Computed values

Calculations on an interstitial Ar atom in paraguanajuatite (Bi₂Se₃) with DD-RSH-CAM yield an Ar–Se nearest-neighbour bond length for charge 0 of 3.02 Å.